Simulation summary

Compound & Space group & Case & Functional & Remark & Electron affinity [eV] \\
\hline
HfZrTi$_2$S$_8$ & - & two-dimensional (2D) nanosheet & optB88-vdW & - & 5.84 \\
(100) YSc$_4$N$_5$ surface & No. 87 & 3.6 Å thick film & DFT-LDA & - & 2.93 \\
(100) IrBiSe surface & No. 14 & 12.7 Å thick film & BEEF-vdW & - & 4.48 \\
CdBr$_2$ & No. 166 & two-dimensional (2D) nanosheet, 4 ML & HSE06+D3 & - & 3.88 \\
(110) chalcopyrite AgInSe$_2$ surface & No. 122 & 10.7 Å thick film & WC & - & 4.73 \\
(001) Ca$_2$BiF surface & No. 14 & 10.3 Å thick film & r2SCAN meta-GGA & - & 2.31 \\
(110) Cs$_2$NaCrF$_6$ surface & No. 225 & 6.1 Å thick film & LDA+U & - & 2.26 \\
(010) Pb$_4$SnSe$_4$Te surface & No. 8 & 6.5 Å thick film & r2SCAN meta-GGA & - & 3.91 \\
PbCdSn2S4 & Pm & sheet, 1 layer & HISS & doubtful & 2.68 \\
(001) Sr$_2$CuP$_2$O$_8$ surface & No. 12 & 18.8 Å thick film & HISS & not the ground state & 3.12 \\
(11$\bar{2}$0) InGaPSb surface & No. 156 & 8.4 Å thick film & r2SCAN+rVV10 & - & 3.90 \\
TlCdFBr2 & P21/m & sheet, 2 layers & HSE06 hybrid DFT & - & 2.95 \\
Sc2S3 & R-3c & (10-10) surface, 5.5 Å film & GGA-PBEsol & - & 4.90 \\
SnZnSeTe & - & neutral point defect V$_{\mathrm{Zn}}$ in a sheet, cell size N$_{atoms}$ = 36 & HSE06 hybrid DFT & doubtful & 5.96 \\
(100) Ag$_2$GeSSe$_2$ surface & No. 36 & 18.2 Å thick film & r2SCAN+D3(BJ)-ATM & - & 4.65 \\
Mg$_2$Sc$_2$MnS$_6$ & - & (110)-oriented film, ≈10-Å-thick layer, indices in the ordered crystal's lattice basis & BLYP & - & 3.71 \\
(001) CdGa$_2$GeO$_6$ surface & No. 15 & 5.2 Å thick film & vdW-DF2 & - & 5.70 \\
(0001) CmCl$_3$ surface & No. 176 & 10.3 Å thick film & GGA-PBEsol & - & 4.37 \\
LaAuAsH & P3m1 & (11-20) surface, 8.7 Å film & HSE06 hybrid DFT & - & 3.47 \\
(010) Cu$_2$GeO$_3$ surface & No. 9 & 15.9 Å thick film & GGA-PBEsol & - & 5.71 \\
Al2Si2O7 & P21/c & (010) surface, 9.3 Å film & N12-SX & - & 2.68 \\
(11$\bar{2}$0) HgSnSe surface & No. 156 & 8.3 Å thick film & r2SCAN meta-GGA & - & 3.68 \\
(110) AgP$_3$O$_8$ surface & No. 12 & 12.3 Å thick film & DFT-LDA & - & 4.00 \\
PtTeSe$_4$ & - & two-dimensional (2D) nanosheet & r2SCAN+SOC & - & 4.54 \\
TiCl$_2$ & - & point defect Zr$_{\mathrm{Ti}}$ in a sheet, 1 out of 12 & r2SCAN+D3(BJ) & - & 3.31 \\
(110) MgCuP surface & No. 216 & 4.1 Å thick film & TASK & - & 1.59 \\
Ba2SH2 & P-3m1 & (10-11) surface, 10.2 Å film & GGA-PBEsol & - & 0.78 \\
(100) YAgS$_2$ surface & No. 5 & 10.0 Å thick film & r2SCAN+D3(BJ)-ATM & - & 4.06 \\
(001) BiF$_2$Cl surface & No. 63 & 7.2 Å thick film & GGA-PBEsol & - & 4.67 \\
(010) CaAs$_2$ surface & No. 62 & 3.8 Å thick film & r2SCAN meta-GGA & - & 4.06 \\
(001) scheelite-type ScVO$_4$ surface & - & 5.3 Å thick film & HSE06 hybrid DFT & - & 4.27 \\
(010) Ga$_2$S$_2$Te surface & No. 9 & 6.9 Å thick film & r2SCAN meta-GGA & - & 4.27 \\